{"formula": "dissociation of adsorbed HI into H* and I* on Mo(110) at an I precoverage of 6.2 nm⁻²", "case": "A = 1.12 nm²", "xc": "RPBE//rev-vdW-DF2", "remark": "the reactant is unbound in this method, so this means little", "activation barrier from the adsorbed reactant [eV]": 0.13}
{"formula": "reaction W(N(CH3)2)* → W(CH3NCH2)* + H* on W(110)", "xc": "optB88-vdW//rev-vdW-DF2", "remark": "the same calculation in rev-vdW-DF2 missed its lab check", "activation barrier from the adsorbed reactant [eV]": 0.74}
{"formula": "the reaction (Cp)* → cyclo[CCHCHCHCH]* + H* on Hf/N-terminated HfN(100)", "xc": "rev-vdW-DF2", "remark": "this method missed its lab check; the program warned about an electronic state", "activation barrier from the adsorbed reactant [eV]": 1.60}
{"formula": "the reaction N2H4* → 2 NH2* on Ru(10-11)", "xc": "r²SCAN+rVV10//rev-vdW-DF2", "remark": "the same calculation in rev-vdW-DF2 missed its lab check", "activation barrier from the adsorbed reactant [eV]": 0.44, "energy of the transition state relative to the gas-phase reactant [eV]": -1.56}
{"formula": "CHNH(a) → HCN(a) + H(a) on TiN(100)-N/Ti", "xc": "rev-vdW-DF2", "remark": "this method missed its lab check", "activation barrier from the adsorbed reactant [eV]": 1.56}
{"formula": "the reaction Cu(P(CH3)3)(acac)* → Cu(CH3C(O)CHC(CH2)O)(P(CH3)3)* + H* on Al-terminated θ-CuAl2(001)", "case": "acac: acetylacetonate", "xc": "rev-vdW-DF2", "remark": "this method missed its lab check; a bond is so stretched that an adsorbate may be little more than its pieces; a reactant or product has no intact minimum", "activation barrier from the adsorbed reactant [eV]": 1.75}
{"formula": "the reaction CH3CH(CH3)NC* → CH3CH(CH2)NC* + H* on Ni(111)", "xc": "optB88-vdW//rev-vdW-DF2", "remark": "the same calculation in rev-vdW-DF2 missed its lab check", "activation barrier from the adsorbed reactant [eV]": 1.03}
{"formula": "dissociation of adsorbed SiF2 into SiF* and F* on Si-terminated CoSi2(111)", "xc": "r²SCAN+rVV10//rev-vdW-DF2", "remark": "the same calculation in rev-vdW-DF2 missed its lab check", "activation barrier from the adsorbed reactant [eV]": 1.12, "energy of the transition state relative to the gas-phase reactant [eV]": -1.45}
{"formula": "splitting of CH3NH* into CH3* and NH* on the (010) face of NiSi terminated by nickel and silicon (b the shortest axis, c the longest)", "xc": "RPBE//rev-vdW-DF2", "activation barrier from the adsorbed reactant [eV]": 1.92}
{"formula": "the reaction CH2CCCHCHCH* → CH2CCCHCHC* + H* on Al/Ir-terminated IrAl(110)", "xc": "RPBE//rev-vdW-DF2", "activation barrier from the adsorbed reactant [eV]": 0.83}
{"formula": "the reaction CH3C(CH2)NC(CH3)NC(CH3)CH3* → CH3C(CH2)NC(CH3)NC(CH2)CH3* + H* on Ni-terminated δ-Ni2Si(100) (axes b < a < c)", "xc": "r²SCAN+rVV10//rev-vdW-DF2", "remark": "the same calculation in rev-vdW-DF2 missed its lab check", "activation barrier from the adsorbed reactant [eV]": 0.33, "energy of the transition state relative to the gas-phase reactant [eV]": -3.02}
{"formula": "the reaction CH3CH2CHCH* → CH3CHCHCH* + H* on Si-terminated PtSi(011) (axes b < a < c)", "xc": "rev-vdW-DF2", "remark": "this method missed its lab check", "activation barrier from the adsorbed reactant [eV]": 0.73}
{"formula": "*CH3NH2 → *CH2NH2 + *H over Rh(111)", "xc": "optB88-vdW//rev-vdW-DF2", "remark": "the same calculation in rev-vdW-DF2 missed its lab check", "activation barrier from the adsorbed reactant [eV]": 0.86, "energy of the transition state relative to the gas-phase reactant [eV]": -0.49}
{"formula": "the reaction CNH2* → NH2* + C* on Ru/Si-terminated CsCl-type RuSi(110)", "xc": "optB88-vdW//rev-vdW-DF2", "remark": "the same calculation in rev-vdW-DF2 missed its lab check; the surface itself rearranges", "activation barrier from the adsorbed reactant [eV]": 1.19}
{"formula": "TiI2(ads) → TiI(ads) + I(ads) on C54-TiSi2(131) (Si/Ti termination, a < b < c)", "xc": "r²SCAN+rVV10//rev-vdW-DF2", "remark": "the same calculation in rev-vdW-DF2 missed its lab check", "activation barrier from the adsorbed reactant [eV]": 0.82}
{"formula": "the reaction H2* → 2 H* on Co(0001)", "xc": "RPBE//rev-vdW-DF2", "remark": "a stray imaginary mode, so a lower structure may lie near; it probably has a faster way to split; DFT didn't follow the whole path", "activation barrier from the adsorbed reactant [eV]": 0.17, "energy of the transition state relative to the gas-phase reactant [eV]": 0.14}